Computed values

disordered RuO₂ layer on Ru(0001), with 3.8 OH per nm² (a model of ruthenium's native oxide), reaction BuPO3H2 → O2P(OH)Bu* + H* (by O-H scission; BuPO3H2 = butylphosphonic acid), 1.57 nm² slab cell, gas phase at 10 Pa; transition-state theory on rev-vdW-DF2//r2SCAN+rVV10 (remark: this method missed its lab check on sticking probabilities; a lower path may exist; a lower, reacted state exists; a structure isn't fully relaxed; its electronic state is in doubt; one patch of a glass that a learned potential made); log10 of the rate constant of the reaction from the adsorbed state in s⁻¹ (250 °C) 11.2
tetragonal ZrO₂, W_Zr center; DD-RSH-CAM (remark: spin-orbit coupling matters here, and is left out; less sure for a partly filled d or f shell); transition level above valence band (+2/+1) 3.96 eV; transition level below conduction band (+2/+1) 2.70 eV; transition level above valence band (+1/0) 4.43 eV; transition level below conduction band (+1/0) 2.23 eV; transition level above valence band (0/-4) 5.71 eV; transition level below conduction band (0/-4) 0.95 eV
CH₃C(O)NCH₂* → CH₃C(O)NCH* + H* on Rh(111); RPBE//rev-vdW-DF2; activation barrier from the adsorbed reactant 0.79 eV; energy of the transition state relative to the gas-phase reactant -0.29 eV
tetragonal PbTiO₃(001) film (space group P4mm) between two short-circuited MoO₂-terminated SrMoO₃(001) electrodes, 17-cation-layer film, PbO termination, SrMoO₃ (cubic perovskite) strained to the film lattice, abrupt monodomain model; HSE06 band edges on the r2SCAN+rVV10 line-up (remark: this method missed its lab check; sensitive to the k-mesh; carriers spilled into the film in r2SCAN+rVV10, so barriers and fields reflect a pinned band edge, not the interface); electron barrier (interface that the polarization points away from) 0.77 eV; electron barrier (interface that the polarization points toward) -0.11 eV; hole barrier (interface that the polarization points away from) 2.11 eV; hole barrier (interface that the polarization points toward) 3.00 eV
CH₂C* → CHC* + H* on the Si-terminated (101̄1) surface of hexagonal MoSi₂; RPBE//rev-vdW-DF2 (remark: not checked against measurements); reaction energy (each species adsorbed separately) 0.16 eV
gaseous GeBr2I2, name: dibromodiiodogermane; binary-encounter-Bethe (BEB) theory on Hartree-Fock orbitals with an ωB97M-V threshold (remark: not checked against measurements); peak total electron-impact ionization cross section 20.4 Å²; electron energy at the peak of the ionization cross section 58 eV
a-SiO₂ (4.1 OH/nm²), (cyclopentadienyl)indium adsorbed on a full inhibitor layer of (dimethylamino)trimethylsilane (bound by SiMe3(NMe2) + H* → SiC3H9* + C2H7N; 2.8 per nm²), less one molecule per cell,, 1.45 nm² of surface per supercell; transition-state theory on HSE06-D3(BJ)//r2SCAN+rVV10 (remark: not checked against measurements; one patch of a glass that a learned potential made; the slab has a lower form; with estimated vibrations); Arrhenius activation energy of molecular desorption (250 °C) 0.55 eV; log10 of the rate constant of molecular desorption in s⁻¹ (150 °C) 9.5; log10 of the rate constant of molecular desorption in s⁻¹ (250 °C) 10.8; log10 of the rate constant of molecular desorption in s⁻¹ (350 °C) 11.6
P21/c ZrO₂ with 6.25% of the cations replaced by Sn, fully relaxed Zr₃₀Sn₂O₆₄ supercell, one special quasi-random structure; HSE06 (remark: not checked against measurements); calculated band gap (counting any defect levels) 5.14 eV
gaseous styrene; ωB97M-V//ωB97X-D3(BJ); vertical ionization energy 8.44 eV; adiabatic ionization energy 8.25 eV
aqueous process yielding Si(OH)(NH₂)₂(OC(O)(CH₃)) + SiH₃(NH₂) from CH₃COOH + Si(OH)(NH₂)₂(NHSiH₃), pure water as a continuum only, non-dissociated solutes at 1 mol/L; ωB97M-V/C-PCM//B3LYP-D4 (remark: checked against only a few measurements); Gibbs energy of reaction at 25 °C -26.8 kJ/mol
(Zn, Si) co-doped layered hexagonal Al₀.₇₅Sc₀.₂₅N with 2.08% Zn and 2.08% Si on the cation sites, layers held flat, fully relaxed Al₃₄Sc₁₂SiZnN₄₈ supercell, one special quasi-random structure; HSE06 on r2SCAN+rVV10 geometries (remark: not checked against measurements); highest filled level relative to the wurtzite phase's (aligned at the anions) 1.04 eV; lowest empty level relative to the wurtzite phase's (aligned at the anions) -0.40 eV
a Si dangling bond (backed by three O) near the interface of SiO2 on Si0.75Ge0.25(001) strained to Si, 3.6 Å into the amorphous SiO2 from interface 2, total charge 0, reaction: Si-Cl + H2O → Si-OH + HCl; RPBE (remark: one path at one site in one model; the reactants have a lower arrangement; not checked against measurements); forward barrier 1.00 eV; reaction energy (final less initial state) -0.25 eV